Computed values

Within SevenNet-0 (machine-learned potential), Au substituting for Ge (site 4 of 5) in SnGe5SeTe5 (space group P1) (1 in 10) is found to have a substitution energy of 0.1 eV.
Within r²SCAN, a Se_{S} center (next to 1 Ge) in Ag2GeS3 (space group Cmc21) (1 in 24) is found to have a substitution energy of 0.2 eV.
A Ge_{As} center in Al2PAs (space group P-6m2) (1 in 9) was studied in PET-OMat-S (machine-learned potential), where its substitution energy equals 0.9 eV.
Within TM, a Ge_{Al} center in Ga2AlAsSe3 (space group Cm) (1 in 6) (remark: doubtful: it includes the strain energy of another functional's geometry) is found to have a substitution energy of 2.0 eV.